Simulation summary

1. gas-phase reaction ZnEtCl → ZnHCl + C2H4: transition-state theory on ωB97M-V//PBE0-D3(BJ) (remark: not checked against measurements) log10 of the high-pressure-limit unimolecular rate constant k∞ in s⁻¹ at 200 °C -11.4, log10 of the high-pressure-limit unimolecular rate constant k∞ in s⁻¹ at 300 °C -7.1, log10 of the high-pressure-limit unimolecular rate constant k∞ in s⁻¹ at 400 °C -4.1
2. the aqueous equilibrium [Sn(OH)2(H2O)4]²⁺ ⇌ [Sn(OH)3(H2O)3]⁺ + H⁺: ωB97M-V/SMD//B3LYP-D4 with no outer waters and a literature proton hydration energy (remark: this method missed its lab check; the method's mean absolute error on like measurements is 4.1 log units) acid dissociation exponent at 25 °C -7.3, standard-state reaction Gibbs free energy (25 °C) -41.7 kJ/mol
3. non-crystalline In–Ga–Zn oxide with [In]:[Ga]:[Zn] = 1:2:1, O atom (bonded to 2 In and 1 Ga; 2.86 Å from the defect) at an O vacancy holding two H (charge +2; as one H on metal and a hydroxyl; the missing O was bonded to 2 In, 1 Ga and 1 Zn; nearest metals Zn at 2.0 Å, Ga at 2.1 Å, In at 2.5 Å, In at 2.9 Å and Ga at 3.2 Å): DFT-r2SCAN (remark: not checked against measurements; a learned potential made the glass; without the cell's charged background, about 0.2 eV higher per unit of positive charge; with the core hole its sign may differ) initial-state chemical shift of the O 1s binding energy from its mean in the defect-free film -0.45 eV, change in the atom's initial-state O 1s binding energy on introducing the defect 0.10 eV
4. α-quartz SiO2(0001) with 9.7 F per nm², etch step (*O)2SiF2 + ClF3(g) → (*O)SiF3 + *OClF2 (ClF3 breaking the Si-O back bond), 1.44 nm² cell: ωB97M-V//r2SCAN+rVV10 (remark: r2SCAN+rVV10 missed its lab check on barriers; a lower path may exist; other bonds change too) reverse activation energy 0.61 eV
5. Co(0001) (clean surface), reaction MoO2Cl2 → MoOCl2* + O* at a full inhibitor layer of acetylacetone (enol) (bound by Hacac → C5H7O2* + ½ H2; 2.7 per nm²), less one molecule per cell,, 1.47 nm² cell, gas at 10 Pa: transition-state theory on rev-vdW-DF2//r2SCAN+rVV10 (remark: not checked against measurements; from a constrained structure, not a true saddle; with estimated vibrations) log10 of the first-order rate constant for reaction of the adsorbed species, in s⁻¹, at 400 °C 8.8
6. the reaction SiF4* → SiF3* + F* on Ir(211) precovered with 16.4 Si per nm², 1.09 nm² cell: harmonic transition-state theory on r2SCAN+rVV10//rev-vdW-DF2 (remark: the same calculation in rev-vdW-DF2 missed its lab check on clean surfaces' barriers; the layer is metastable) log10 of the reaction probability per gas-surface collision at 300 °C -7.7
7. gaseous GeFBr2, name: dibromofluorogermyl radical: ωB97M-V//ωB97X-D3(BJ) E(cation//cation) − E(cation//neutral) -1.11 eV, anion relaxation energy (E_relaxed − E_neutral geometry) -0.84 eV
8. reactant complex of the gas-phase reaction HfCp2Cl2 + cyclo[OSiH2OSiH2OSiH2] → Hf(OSiH2OSiH2OSiH2Cl)Cp2Cl, singlet; second reactant: a molecular model of a siloxane ring of three Si; surface modeled: silica: PBE0-D3(BJ)//ωB97X-D3(BJ) (remark: not checked against measurements) enthalpy relative to the separated reactants at 298 K -26.3 kJ/mol
9. solid La(C8H17N2)3 (C8H17N2 has SMILES CC[N-]C(C)=NC(C)(C)C), molecular crystal, space group P21/c, 4 formula units per primitive cell, hypothetical packing copied from the Gd analogue: rev-vdW-DF2 density ρ 1.316 g/cm³, unique-axis lattice constant 19.539 Å
10. CHCCH_ads on rhodium (211): optB88-vdW//rev-vdW-DF2 (remark: the same calculation in rev-vdW-DF2 missed its lab check) E_f (vs. CH4(g), H2(g)) 2.81 eV
11. monoclinic hafnium oxide (P2_1/c), F interstitial (F_{i}), with the pure elements as reservoirs: DFT-HSE06 (remark: a lower state may be missing; the guest may have taken a host atom's site; not checked against measurements) formation energy at the VBM for charge state +1 -1.96 eV
12. Ba2Nb5O9 (P4/mmm), r2SCAN structure: r2SCAN + SOC + Boltzmann transport with a constant mean free path (remark: not checked against measurements) transverse Lorentz-force magnetoresistance Δρ/ρ (mean over three axes, B × MFP = 100 T nm) 0.69 %, transverse Lorentz-force magnetoresistance Δρ/ρ (mean over three axes, B × MFP = 1000 T nm) 49 %, longitudinal orbital magnetoresistance Δρ/ρ at Bℓ = 100 T nm, averaged over three axes 0.036 %, longitudinal orbital magnetoresistance Δρ/ρ at Bℓ = 1000 T nm, averaged over three axes 0.45 %
13. Ta(CH3)Cl* → TaCl* + CH3* on Si-terminated TaSi2(10-12): optB88-vdW//rev-vdW-DF2 (remark: this method puts whole depositions too far uphill) reaction energy with each species adsorbed separately -0.45 eV
14. β-silicon nitride, substitutional B on the Si site (B_{Si}), charge 0, spin 1/2, about Cs symmetry, nucleus: Si with 4 N at 1.73 to 1.74 Å, 3.41 Å from the atom with the most spin, mean of 4 alike: r2SCAN on HSE06 geometries spin-up minus spin-down electron count in the atom's Voronoi cell 0.000 electrons
15. θ-copper dialuminide (I4/mcm), substitutional Au on the Al site (Au_{Al}): DFT-PBEsol (remark: not checked against measurements) relaxation volume 0.6 Å^3, slope of the defect formation energy versus biaxial strain in the (001) plane (tensile positive) -48 meV/%, dE_f/dε (uniaxial stress ∥ [100], tensile ε > 0) -16 meV/%
16. Pca2₁ Hf0.5Zr0.5O2 with 6.25% Ti on the cation sites, (111) film at -3% biaxial strain, one quasi-random Hf15Zr15Ti2O64 cell: r2SCAN+rVV10 Bader charge of Ti (average) 2.35 e, Bader charge of Hf (average) 2.72 e, Bader charge of Zr (average) 2.68 e, Bader charge of O (average) -1.34 e
17. Al,Ce-codoped polar orthorhombic (Pca2_1) Hf0.5Zr0.5O2 with Al on 12.5% and Ce on 6.25% of the cation sites and compensating vacancies on 3.12% of the O sites, stress-free, one quasi-random Hf13Zr13Al4Ce2O62 cell, uniform polarization reversal with oxygen crossing the cation planes, through Pbcm: r2SCAN+rVV10 (remark: this method missed its lab check; real films switch at far lower fields) intrinsic coercive field for forward switching, from the steepest slope of the energy path 17.2 MV/cm, intrinsic E_c from the steepest slope of the path (backward) 18.1 MV/cm
18. reaction Pt(MeCp)(CH3)* → Pt(MeCp)* + CH3* on Si-terminated PtSi(011) (axes b < a < c): optB88-vdW//rev-vdW-DF2 (remark: this method puts whole depositions too far uphill) reaction energy with each species adsorbed separately -1.13 eV
19. ligand redistribution WF6(g) + TiCl4(g) → WClF5(g) + TiCl3F(g): PW6B95-D3(BJ)//ωB97X-D3(BJ) (remark: not checked against measurements) enthalpy change from reactants to products at 298 K 13.5 kJ/mol
20. non-crystalline In–Ga–Zn oxide with [In]:[Ga]:[Zn] = 3:2:1, O atom (bonded to 3 In and 1 Zn; to 3 In without the defect; 2.90 Å from the defect) at an O vacancy (charge +2; the missing O was bonded to 3 In and 1 Ga; nearest metals Ga at 2.1 Å, In at 2.3 Å, In at 2.4 Å, In at 2.8 Å and Zn at 2.9 Å): DFT-r2SCAN (remark: not checked against measurements; a learned potential made the glass; includes a lasting rearrangement of the glass; without the cell's charged background, about 0.2 eV higher per unit of positive charge; with the core hole its sign may differ) initial-state chemical shift of the O 1s binding energy from its mean in the defect-free film 0.34 eV, change in the atom's initial-state O 1s binding energy on introducing the defect 0.48 eV
21. one Ta adatom on a bare (001)-oriented surface of the tetragonal W2N polymorph with the β-Mo2N crystal structure: r2SCAN+rVV10 (remark: this method missed its lab check on metal adatoms; the adatom is metastable, as it's lower once it enters or rearranges the surface; the slab's magnetism may be an artefact; the surface is metastable, as it has a lower form) adsorption energy relative to the free atom (negative = bound) -6.721 eV
22. hydrolytic cleavage in water of the germanium–hydrogen bond of germanium modeled as a GeH(GeH3)F–H cluster, 3 further explicit waters, in pure water, associative path: B3LYP-D4/C-PCM (remark: this method missed its lab check; ωB97M-V's barriers for Ge and SiGe are far above those from measured etch rates) G(top) − G(bottom) at 25 °C for the two points that set the ωB97M-V barrier 141.6 kJ/mol
23. indium gallium zinc oxide (ZnInGaO4) (R3m), F interstitial (F_{i}): r2SCAN with HSE06 band edges + a polaron self-interaction correction (remark: a lower state may be missing) 0–0 transition energy for electron capture starting from charge state 0 1.99 eV, relaxation energy for electron capture in charge state 0 0.98 eV, ⟨ħω⟩ (e⁻ capture, initial q = 0) 53 meV, Huang–Rhys factor S (lower bound, electron capture, q = 0) 18.5, classical barrier for electron capture by multiphonon emission at a center of charge 0 0.26 eV, emission bandwidth at 300 K for electron capture by a center of charge 0 0.61 eV
24. wurtzite-structure ZnO with an overall cation-site Mg fraction of 50% and the dopants filling adjacent cation layers along c in turn, stress-free, Zn24Mg24O48 cell, single domain: DFT-r2SCAN (remark: not checked against measurements) piezoelectric coefficient e33 1.51 C/m2, piezoelectric coefficient e31 -0.62 C/m2, piezoelectric coefficient e15 -0.45 C/m2, effective piezoelectric stress coefficient e31,f of a clamped film -1.47 C/m2
25. Ge(SiH3)2(OH)-H + CH3CO3H reaction in water (Ge-H bond oxidation, SiGe cluster model), 3 further explicit waters, etchant at 1 mol/L, one-step oxidation: PBE0-D3(BJ)/SMD//B3LYP-D4 (remark: this method missed its lab check; B3LYP-D4 and ωB97M-V disagree, so the saddle may be misplaced; ωB97M-V's barriers for Ge and SiGe are far above those from measured etch rates) ΔG‡ at 25 °C (maximum rise in G from the reactants or any prior minimum) 94.9 kJ/mol, decadic logarithm of the Eyring–Polanyi rate per bond in s⁻¹ at 25 °C with etchant at 1 mol dm⁻³ -3.8
26. cubic diamond (carbon), substitutional O (O_{C}), charge -1, spin 1/2, about Cs symmetry, nucleus: C with 4 C at 1.54 to 1.55 Å, 2.51 Å from the atom with the most spin, mean of 2 alike: DD-PBE0 on HSE06 geometries ¹³C isotropic hyperfine parameter a_iso 17.2 MHz, axial component b of the carbon-13 hyperfine tensor (A∥ = a + 2b) 1.39 MHz, spin-up minus spin-down electron count in the atom's Voronoi cell 0.008 electrons
27. H-covered 4H-SiC(000-1) with bilayer steps, reaction SiH4(g) + H* → SiH3* + H2(g) (exchange with a surface group; the molecule's Si atom gives one of its own H atoms to the leaving group, and takes the surface's) at a surface Si atom at a step's edge, 2.62 nm² cell: rev-vdW-DF2//r2SCAN+rVV10 (remark: not checked against measurements) E_a from the adsorbed state 2.20 eV, saddle-point energy relative to the separated reactants 1.99 eV, ΔE‡_rev (adsorbed products) 1.86 eV, energetic span δE, max(E_j − E_i) with state j after state i, desorption included 2.20 eV
28. gas-phase ion-pair formation e⁻ + Co(acac) → Co⁺ + acac⁻ + e⁻, acac: acetylacetonato: PBE0-D3(BJ)//ωB97X-D3(BJ) (remark: not checked against measurements) thermodynamic threshold energy at 0 K 8.60 eV
29. clean p(2×2)-reconstructed Si(100) surface with asymmetric (buckled) dimers after uptake of 5.1 F atoms/nm², 1.18 nm² cell: HSE06//r2SCAN+rVV10 (remark: r2SCAN+rVV10 missed its lab check on level shifts) ΔE_vac vs. the unmodified surface (referenced to the potential deep in the slab) 1.00 eV
30. HfZrO4 (P-1), Cr on Zr's site, an ordered alloy: r2SCAN with HSE06 band edges (remark: this method missed its lab check) q_max (stable charge states) 2 e, lowest stable net charge -2 e
31. breakdown of MoO(OH)F2 already adsorbed on molybdenum (110) into MoOF2* and OH*: harmonic transition-state theory on RPBE//rev-vdW-DF2 (remark: the saddle has no imaginary mode on a rigid slab) 200 °C forward rate constant, log10(k/s⁻¹) 8.1, 300 °C forward rate constant, log10(k/s⁻¹) 9.0, 400 °C forward rate constant, log10(k/s⁻¹) 9.7, log10(k_rev/s⁻¹) at 300 °C, per site at unit coverages 6.1
32. gaseous ClOF, name: fluorooxochlorine: ωB97X-D3(BJ) harmonic wave number ν̃ of vibration 1 of 3 in order of increasing energy 346 1/cm, harmonic wave number ν̃ of vibration 2 of 3 in order of increasing energy 688 1/cm, harmonic wave number ν̃ of vibration 3 of 3 in order of increasing energy 1118 1/cm